Task: estimate the DFT-r2SCAN result for Ti₅MoC₄Si₂ (space group No. 156).
Answer: cell parameter a 3.069 Å and c lattice constant 17.54 Å

Task: estimate the r2SCAN+D3(BJ) result for arsenic replacing selenium (site 5 of 5) in Zr₂Sn₃S₅Se₅ (space group No. 156) (1 out of 15).
Answer: cell parameter a 3.743 Å, c lattice constant 29.95 Å, average distance from the dopant site to its 3 nearest neighbors 2.686 Å and relative change in mean atomic volume -1.006 %

Q: What does DFT-r2SCAN give for tantalum replacing zirconium in Zr₂TiAl (space group No. 225) (1 out of 16)?
A: The cell parameter a is 6.830 Å, the average distance from the dopant site to its 8 nearest neighbors is 2.885 Å and the relative change in mean atomic volume is -1.164 %.

Task: estimate the DFT-r2SCAN result for Mn substituting for Mo (site 1 of 2) in Mo2Ir3Co3 (space group P-6m2) (1 in 6).
Answer: cell parameter a 5.353 Å, c lattice constant 4.246 Å, average distance from the dopant site to its 12 nearest neighbors 2.659 Å and relative change in mean atomic volume -0.589 %

Task: estimate the DFT-r2SCAN result for NaTi₅Se₈ (space group No. 12).
Answer: cell parameter a 18.98 Å, cell parameter along the b axis 3.597 Å and c lattice constant 9.027 Å

Task: estimate the DFT-r2SCAN result for bismuth replacing cadmium in CdPdPt₂O₆ (space group No. 65) (1 out of 4).
Answer: cell parameter a 7.215 Å, cell parameter along the b axis 10.28 Å, c lattice constant 3.216 Å, average distance from the dopant site to its 8 nearest neighbors 2.448 Å and relative change in mean atomic volume 2.030 %

Q: What does DFT-HSE06 give for Ca₂MnWN₄ (space group No. 31)?
A: The cell parameter a is 7.097 Å, the cell parameter along the b axis is 6.342 Å and the c lattice constant is 5.498 Å.

Task: estimate the DFT-r2SCAN result for Mg₂AgO₆I (space group No. 146).
Answer: cell parameter a 5.304 Å and c lattice constant 14.52 Å

Q: What does DFT-r2SCAN give for tantalum replacing yttrium in Y₃AlO (space group No. 221) (1 out of 24)?
A: The cell parameter a is 4.702 Å, the average distance from the dopant site to its 2 nearest neighbors is 2.309 Å and the relative change in mean atomic volume is -1.062 %.

Task: estimate the DFT-r2SCAN result for Y substituting for Mg in antifluorite Mg2Ge (space group Fm-3m) (1 in 32).
Answer: cell parameter a 6.392 Å, average distance from the dopant site to its 4 nearest neighbors 2.811 Å and relative change in mean atomic volume 1.205 %

Task: estimate the DFT-r2SCAN result for NiCuAl (space group No. 63).
Answer: cell parameter a 3.067 Å, cell parameter along the b axis 11.84 Å, c lattice constant 3.860 Å, crystal density 7.074 g/cm³, average nearest-neighbor distance ⟨d_NN⟩ 2.467 Å and minimum atomic pair distance r_min 2.466 Å

Q: What does DFT-r2SCAN give for In substituting for Mg in Mg2Sc3Hf (space group P4/mmm) (1 in 8)?
A: The cell parameter a is 3.249 Å, the c lattice constant is 13.21 Å, the average distance from the dopant site to its 12 nearest neighbors is 3.186 Å and the relative change in mean atomic volume is -0.716 %.

Q: What does DFT-r2SCAN give for Ba2IrPtGe (space group P4/nmm)?
A: The cell parameter a is 4.336 Å and the c lattice constant is 15.29 Å.

Task: estimate the DFT-r2SCAN result for Ca₂CuF₈ (space group No. 12).
Answer: cell parameter a 9.480 Å, cell parameter along the b axis 7.189 Å, c lattice constant 4.439 Å, crystal density 3.457 g/cm³, average nearest-neighbor distance ⟨d_NN⟩ 1.976 Å and interaxial angle β in the conventional cell 110.1 deg

Task: estimate the DFT-r2SCAN result for palladium replacing iridium in VIrAl₂ (space group No. 225) (1 out of 8).
Answer: cell parameter a 6.077 Å, average distance from the dopant site to its 8 nearest neighbors 2.672 Å and relative change in mean atomic volume 0.296 %

Q: What does DFT-r2SCAN give for Sc₂Ga₂GeO₈ (space group No. 12)?
A: The cell parameter a is 11.44 Å, the cell parameter along the b axis is 3.006 Å and the c lattice constant is 9.906 Å.

Q: What does DFT-PBEsol give for dititanium carbide (Ti₂C) (space group No. 141)?
A: The cell parameter a is 6.051 Å and the c lattice constant is 8.534 Å.

Task: estimate the DFT-PBEsol result for a film with its surfaces parallel to the (001) planes of Hf₂IrPd (thickness t ≈ 9 Å (ordered-cell indices)).
Answer: cell parameter a 3.477 Å, cell parameter along the b axis 19.24 Å, average nearest-neighbor distance ⟨d_NN⟩ 2.665 Å and separation of the outermost nuclei along the surface normal 6.672 Å

Task: estimate the DFT-HSE06 result for copper replacing iron in R-phase bismuth ferrite (1 out of 8).
Answer: cell parameter a 5.563 Å, c lattice constant 13.92 Å, average distance from the dopant site to its 6 nearest neighbors 2.009 Å and relative change in mean atomic volume -0.978 %

Task: estimate the DFT-r2SCAN result for sodium replacing molybdenum in β-Mn-type Mo₃Al₂C (1 out of 12).
Answer: cell parameter a 6.885 Å, average distance from the dopant site to its 2 nearest neighbors 2.277 Å and relative change in mean atomic volume 1.407 %

Q: What does DFT-PBEsol give for Sn substituting for Sb in NpSb (space group Fm-3m) (1 in 16)?
A: The cell parameter a is 6.118 Å, the average distance from the dopant site to its 6 nearest neighbors is 3.065 Å and the relative change in mean atomic volume is -0.027 %.

Q: What does DFT-r2SCAN give for Sr₂NiPoO₆ (space group No. 12)?
A: The cell parameter a is 9.792 Å, the cell parameter along the b axis is 5.654 Å and the c lattice constant is 5.718 Å.

Q: What does DFT-r2SCAN give for PtPd₂Au (space group No. 166)?
A: The cell parameter a is 2.796 Å, the c lattice constant is 27.66 Å, the crystal density is 16.09 g/cm³, the average nearest-neighbor distance ⟨d_NN⟩ is 2.786 Å and the minimum atomic pair distance r_min is 2.783 Å.

Q: What does DFT-HSE06 give for chlorine replacing fluorine in SrCrF₄ (space group No. 140) (1 out of 16)?
A: The cell parameter a is 5.815 Å, the c lattice constant is 11.02 Å, the ⟨d_NN⟩ at the dopant site is 2.311 Å and the relative change in mean atomic volume is 4.345 %.

Q: What does DFT-r2SCAN give for Fr₂WBr₆ (space group No. 225)?
A: The cell parameter a is 10.92 Å, the crystal density is 5.659 g/cm³, the average nearest-neighbor distance ⟨d_NN⟩ is 2.833 Å and the minimum atomic pair distance r_min is 2.538 Å.

Q: What does DFT-r2SCAN give for B19 MoRh?
A: The cell parameter a is 4.402 Å, the cell parameter along the b axis is 2.734 Å, the c lattice constant is 4.812 Å, the crystal density is 11.40 g/cm³, the average nearest-neighbor distance ⟨d_NN⟩ is 2.696 Å and the minimum atomic pair distance r_min is 2.696 Å.

Task: estimate the DFT-r2SCAN result for SrMgPdAg (space group R3m).
Answer: cell parameter a 4.618 Å and c lattice constant 15.99 Å

Q: What does DFT-r2SCAN give for boron replacing aluminum (site 3 of 3) in GaAl₅P₆ (space group No. 115) (1 out of 20)?
A: The cell parameter a is 3.847 Å, the c lattice constant is 16.28 Å, the average distance from the dopant site to its 4 nearest neighbors is 2.081 Å and the relative change in mean atomic volume is -2.077 %.

Q: What does DFT-r2SCAN give for nitrogen replacing carbon (site 2 of 4) in Hf₅Ti₂C₇ (space group No. 12) (1 out of 21)?
A: The cell parameter a is 5.587 Å, the cell parameter along the b axis is 3.225 Å, the c lattice constant is 18.44 Å, the average distance from the dopant site to its 6 nearest neighbors is 2.309 Å and the relative change in mean atomic volume is -0.312 %.

Q: What does DFT-PBEsol give for Mg₂In₅Bi (space group No. 55)?
A: The cell parameter a is 6.765 Å, the cell parameter along the b axis is 13.15 Å, the c lattice constant is 4.478 Å, the crystal density is 6.935 g/cm³, the average nearest-neighbor distance ⟨d_NN⟩ is 3.193 Å and the minimum atomic pair distance r_min is 3.187 Å.

Q: What does DFT-r2SCAN give for zirconium replacing platinum in A15 Nb₃Pt (1 out of 8)?
A: The cell parameter a is 5.193 Å, the average distance from the dopant site to its 12 nearest neighbors is 2.943 Å and the relative change in mean atomic volume is 1.455 %.

Task: estimate the DFT-PBEsol result for vanadium replacing molybdenum in D019 MoCo₃ (1 out of 6).
Answer: cell parameter a 5.019 Å, c lattice constant 4.018 Å, average distance from the dopant site to its 12 nearest neighbors 2.491 Å and relative change in mean atomic volume -0.921 %